DFT results

Compound & Space group & System & Theory & Remark & Result \\
\hline
Ruddlesden-Popper Ba$_2$ZrS$_4$ & - & +0.5% biaxial strain in the (001) plane & PET-OMAD-S (machine-learned potential) & - & strain-induced change in total energy 0.544 meV/atom; mean in-plane stress σ$_∥$ (positive = tensile) 0.636 GPa \\
Zr4TiN5 & R-3m & -0.5% biaxial strain in the (0001) plane & PET-OMat-S (machine-learned potential) & - & strain-induced change in total energy 0.742 meV/atom; mean in-plane stress σ$_∥$ (positive = tensile) -2.054 GPa \\
hexagonal HfWN$_2$ & No. 187 & +1.2% uniaxial strain along [0001] & CHGNet 0.3.0 (machine-learned potential) & - & strain-induced change in total energy 2.090 meV/atom; tension-positive uniaxial stress 4.887 GPa \\
tetragonal HfZrSi$_2$O$_8$ & No. 119 & -1% biaxial strain in the (110) plane & PET-OMat-S (machine-learned potential) & - & strain-induced change in total energy 2.246 meV/atom; mean in-plane stress σ$_∥$ (positive = tensile) -3.263 GPa \\
monoclinic W$_4$SSe$_7$ & No. 8 & +3% uniaxial strain along [100], other dimensions held & PBE+D3(BJ) & - & strain-induced change in total energy 2.846 meV/atom; tension-positive uniaxial stress 1.491 GPa \\
orthorhombic Ge$_3$Si$_5$ & No. 25 & +3% biaxial strain in the (001) plane & DFT-r2SCAN & doubtful & strain-induced change in total energy 18.94 meV/atom \\
indium monophosphide & - & +2% biaxial strain in the (001) plane, other dimensions held & Vashishta (force field) & - & strain-induced change in total energy 9.453 meV/atom; mean in-plane stress σ$_∥$ (positive = tensile) 2.850 GPa \\
monoclinic HfZr$_2$N$_3$ & No. 12 & +6.75% shear strain between [100] and [010] & PET-OMat-S (machine-learned potential) & - & strain-induced change in total energy 22.95 meV/atom; shear stress component 9.322 GPa \\
trigonal Cu$_2$InGaO$_4$ & No. 164 & -1% biaxial strain in the (10-10) plane & DFT-PBE & - & strain-induced change in total energy 2.393 meV/atom; mean in-plane stress σ$_∥$ (positive = tensile) -2.841 GPa \\
trigonal GeSiO$_4$ & No. 150 & +1% uniaxial strain along [0001] & rigid-ion Morse (force field) & - & strain-induced change in total energy 0.964 meV/atom; tension-positive uniaxial stress 1.702 GPa \\
Al2PAs & R3m & +1.2% biaxial strain in the (0001) plane & DFT-PBEsol & - & strain-induced change in total energy 3.284 meV/atom; mean in-plane stress σ$_∥$ (positive = tensile) 2.003 GPa \\
Ga4TeSe3 & P3m1 & +1% biaxial strain in the (0001) plane & PET-OMat-S+D3(BJ) (machine-learned potential) & - & strain-induced change in total energy 1.600 meV/atom; mean in-plane stress σ$_∥$ (positive = tensile) 0.975 GPa \\
rhombohedral Sn$_3$Ge$_4$Se$_4$Te$_3$ & No. 160 & +2.4% biaxial strain in the (0001) plane, other dimensions held & DFT-PBEsol & - & strain-induced change in total energy 10.26 meV/atom; mean in-plane stress σ$_∥$ (positive = tensile) 2.635 GPa \\
orthorhombic antimony selenide iodide & No. 62 & +2.4% biaxial strain in the (100) plane & PBE+D3(BJ) & - & strain-induced change in total energy 4.728 meV/atom; mean in-plane stress σ$_∥$ (positive = tensile) 0.986 GPa \\
TiSn2S5Se & P3m1 & +2.25% uniaxial strain along [0001], other dimensions held & DFT (LDA) & - & strain-induced change in total energy 1.147 meV/atom; tension-positive uniaxial stress 0.714 GPa \\
hexagonal Ta$_5$P$_6$ & No. 193 & +1% uniaxial strain along [11-20] & PET-OMat-S (machine-learned potential) & - & strain-induced change in total energy 0.630 meV/atom; tension-positive uniaxial stress 1.236 GPa \\
tetragonal TiCoAgAl & No. 99 & -3.6% biaxial strain in the (001) plane, other dimensions held & EAM (force field) & doubtful: it relaxed to a cell whose proportions differ from the given one's by over 8% & strain-induced change in total energy 34.55 meV/atom; mean in-plane stress σ$_∥$ (positive = tensile) -10.53 GPa \\
cubic CoNi$_3$Cu$_8$ & No. 221 & -2.4% biaxial strain in the (110) plane & EAM (force field) & - & strain-induced change in total energy -5.508 meV/atom; mean in-plane stress σ$_∥$ (positive = tensile) 0.826 GPa \\
zinc-blende gallium mononitride & No. 216 & +2.25% uniaxial strain along [111], other dimensions held & DFT-PBE & - & strain-induced change in total energy 6.429 meV/atom; tension-positive uniaxial stress 7.812 GPa \\
2H-metallic silver & - & -3.6% biaxial strain in the (0001) plane, other dimensions held & DFT-PBE & doubtful & strain-induced change in total energy 37.46 meV/atom \\
Be2C & Fm-3m & +1.6% biaxial strain in the (110) plane & DFT (LDA) & - & strain-induced change in total energy 4.994 meV/atom; mean in-plane stress σ$_∥$ (positive = tensile) 8.717 GPa \\
cubic K$_3$TeF & No. 221 & -1.2% biaxial strain in the (001) plane & PBE+D3 & doubtful & strain-induced change in total energy 1.347 meV/atom; mean in-plane stress σ$_∥$ (positive = tensile) -0.641 GPa \\
orthorhombic Si$_2$CN$_4$ & No. 41 & -1.2% biaxial strain in the (001) plane & PW91 & - & strain-induced change in total energy 3.126 meV/atom; mean in-plane stress σ$_∥$ (positive = tensile) -2.912 GPa \\
strontiofluorite (strontium difluoride) & - & +1.2% biaxial strain in the (110) plane & PBE+D3(BJ) & - & strain-induced change in total energy 1.752 meV/atom; mean in-plane stress σ$_∥$ (positive = tensile) 1.369 GPa \\
W2MoO9 & Cmmm & +1.5% biaxial strain in the (001) plane & PET-OMat-S (machine-learned potential) & - & strain-induced change in total energy 9.028 meV/atom; mean in-plane stress σ$_∥$ (positive = tensile) 6.047 GPa \\
Zn2Hg2S3Se & Pmm2 & -0.8% uniaxial strain along [100] & Stillinger-Weber (force field) & - & strain-induced change in total energy 0.370 meV/atom; tension-positive uniaxial stress -0.629 GPa \\
zinc-blende mercury(II) telluride & - & +1.5% shear strain between [110] and [001] & MACE-MPA-0 (machine-learned potential) & - & strain-induced change in total energy 0.545 meV/atom; shear stress component 0.315 GPa \\
21R-carborundum & No. 160 & +6.75% shear strain between [11-20] and [1-100] & Tersoff (force field) & - & strain-induced change in total energy 26.46 meV/atom; shear stress component 12.04 GPa \\
tetragonal Al$_2$AsSb & No. 115 & +2% uniaxial strain along [110] & PBE+D3(BJ) & - & strain-induced change in total energy 2.012 meV/atom; tension-positive uniaxial stress 1.292 GPa \\
hexagonal Nb$_5$N$_6$ & No. 193 & -1.6% biaxial strain in the (10-10) plane & DFT-PBE & doubtful & strain-induced change in total energy 10.23 meV/atom \\
GeSb$_2$Se$_2$Te$_2$ & - & 2D sheet, +3.6% biaxial strain in its plane & DFT-PBE & - & strain-induced change in total energy 18.11 meV/atom; mean in-plane 2D stress (positive = tensile) 3.397 N/m \\
tetragonal Fe$_2$Pt$_3$Ni$_3$ & No. 115 & -2% biaxial strain in the (001) plane & EAM (force field) & - & strain-induced change in total energy 4.729 meV/atom; mean in-plane stress σ$_∥$ (positive = tensile) -3.272 GPa \\